At the DFT-PBE level, the (110) surface plane of LaIr2As2 (#129) (8.7-Å-thick slab) shows a mean nearest-neighbour (NN) spacing of 2.592 angstrom, a slab thickness between the outermost nuclei of 7.052 angstrom and a smallest interatomic separation of 2.433 angstrom.
At the DFT-PBE level, the (11-20) surface plane of Al2PAs (#156) (4.0-Å-thick slab) shows a mean nearest-neighbour (NN) spacing of 2.343 angstrom, a slab thickness between the outermost nuclei of 2.559 angstrom and a smallest interatomic separation of 2.312 angstrom.
According to DFT-PBEsol, the (001) surface of Sr2CuO3 (Immm) (12.5 Å film) has a mean nearest-neighbour (NN) spacing of 2.121 angstrom, a slab thickness between the outermost nuclei of 10.10 angstrom and a smallest interatomic separation of 1.920 angstrom.
At the DFT-PBEsol level, the (11-20) surface plane of GaAlPSb (#160) (4.1-Å-thick slab) shows a mean nearest-neighbour (NN) spacing of 2.380 angstrom, a slab thickness between the outermost nuclei of 2.962 angstrom and a smallest interatomic separation of 2.301 angstrom.
At the PBE+D3(BJ) level, a 2D sheet of HfVSe4 (#12) (2-layer) shows a mean nearest-neighbour (NN) spacing of 2.551 angstrom, a z_max − z_min of the atomic positions of 9.266 angstrom and an average interlayer distance d of 6.008 angstrom.
According to DFT-PBE, the (10-10) surface plane of SiPb (#186) (3.8-Å-thick slab) has a mean nearest-neighbour (NN) spacing of 2.684 angstrom, a slab thickness between the outermost nuclei of 2.097 angstrom and a smallest interatomic separation of 2.684 angstrom.
At the DFT-PBE level, the (010) surface plane of WSiGe (#59) (12.1-Å-thick slab) shows a mean nearest-neighbour (NN) spacing of 2.618 angstrom, a slab thickness between the outermost nuclei of 11.10 angstrom and a smallest interatomic separation of 2.509 angstrom.
According to DFT-PBEsol, the (11-20) surface plane of InAlNSb (#156) (7.8-Å-thick slab) has a mean nearest-neighbour (NN) spacing of 2.107 angstrom, a slab thickness between the outermost nuclei of 7.391 angstrom and a smallest interatomic separation of 1.800 angstrom.
At the DFT-PBE level, the (10-11) surface plane of mitrofanovite Pt3Te4 (#166) (10.3-Å-thick slab) shows a mean nearest-neighbour (NN) spacing of 2.628 angstrom, a slab thickness between the outermost nuclei of 9.654 angstrom and a smallest interatomic separation of 2.596 angstrom.
At the DFT-r2SCAN level, the (11-20) surface plane of BeZn2S3 (#156) (5.5-Å-thick slab) shows a mean nearest-neighbour (NN) spacing of 2.161 angstrom, a slab thickness between the outermost nuclei of 4.088 angstrom and a smallest interatomic separation of 2.016 angstrom.
According to DFT-PBEsol, the (110) surface plane of β-NiMn (6.1-Å-thick slab) has a mean nearest-neighbour (NN) spacing of 2.433 angstrom, a slab thickness between the outermost nuclei of 4.144 angstrom and a smallest interatomic separation of 2.378 angstrom.
According to DFT-PBEsol, the (010) surface plane of WMoO5 (#38) (5.6-Å-thick slab) has a mean nearest-neighbour (NN) spacing of 1.856 angstrom, a slab thickness between the outermost nuclei of 4.309 angstrom and a smallest interatomic separation of 1.825 angstrom.
According to DFT-PBEsol, a thin film exposing the (001) face of hafnium dioxide (HfO2) (thickness ≈ 10 Å, Se substituted for the outermost O) has a mean nearest-neighbour (NN) spacing of 2.182 angstrom, a z_max − z_min of the atomic positions of 10.21 angstrom and a separation between a replacement atom and the closest atom in the rest of the thin film of 2.745 angstrom.
At the DFT-PBEsol level, the (110) surface plane of lanthanum diantimonide (LaSb2) (#64) (8.9-Å-thick slab) shows a mean nearest-neighbour (NN) spacing of 3.005 angstrom, a slab thickness between the outermost nuclei of 6.923 angstrom and a smallest interatomic separation of 2.869 angstrom.
At the rev-vdW-DF2 level, a 2D sheet of lead dibromide (PbBr2) (#64) (4-layer) shows a mean nearest-neighbour (NN) spacing of 3.056 angstrom, a z_max − z_min of the atomic positions of 22.83 angstrom and an average interlayer distance d of 6.479 angstrom.
At the DFT-PBEsol level, the (100) surface of NiCu (C2/m) (9.9 Å film) shows a mean nearest-neighbour (NN) spacing of 2.407 angstrom, a slab thickness between the outermost nuclei of 8.621 angstrom and a smallest interatomic separation of 2.342 angstrom.
At the r²SCAN+D3(BJ) level, a 2D sheet of indium(II) sulfide (InS) (#194) (2-layer) shows a mean nearest-neighbour (NN) spacing of 2.521 angstrom, a z_max − z_min of the atomic positions of 13.31 angstrom and an average interlayer distance d of 8.180 angstrom.
According to DFT-PBE, a (110) film of SrAg2 (about 8 Å thick, with Li for the outermost Ag) has a mean nearest-neighbour (NN) spacing of 2.951 angstrom, a z_max − z_min of the atomic positions of 7.700 angstrom and a separation between a replacement atom and the closest atom in the rest of the thin film of 2.752 angstrom.
At the DFT-PBE level, the (11-20) surface plane of InPb (#166) (10.5-Å-thick slab) shows a mean nearest-neighbour (NN) spacing of 3.326 angstrom, a slab thickness between the outermost nuclei of 8.440 angstrom and a smallest interatomic separation of 3.298 angstrom.
According to PBE+D3(BJ), a 2D sheet of CdI2-type hafnium(IV) selenide (4-layer) has a mean nearest-neighbour (NN) spacing of 2.668 angstrom, a z_max − z_min of the atomic positions of 21.42 angstrom and an average interlayer distance d of 6.083 angstrom.
According to DFT-PBEsol, the (111) surface plane of Cu3Au-type MnPt3 (6.7-Å-thick slab) has a mean nearest-neighbour (NN) spacing of 2.711 angstrom, a slab thickness between the outermost nuclei of 4.564 angstrom and a smallest interatomic separation of 2.692 angstrom.
According to PBE+D3(BJ), a sheet of Al2SeS (R3m) (2 layers) has a mean nearest-neighbour (NN) spacing of 2.385 angstrom, a z_max − z_min of the atomic positions of 12.83 angstrom and an average interlayer distance d of 8.006 angstrom.
At the DFT (LDA) level, the (110) surface plane of CsCl-type VMn (8.0-Å-thick slab) (remark: doubtful) shows a mean nearest-neighbour (NN) spacing of 2.373 angstrom, a slab thickness between the outermost nuclei of 5.953 angstrom and a smallest interatomic separation of 2.317 angstrom.
At the DFT-PBEsol level, the (100) surface of Sr2HfZrO6 (I4/m) (5.7 Å film) shows a mean nearest-neighbour (NN) spacing of 2.080 angstrom, a slab thickness between the outermost nuclei of 4.709 angstrom and a smallest interatomic separation of 1.912 angstrom.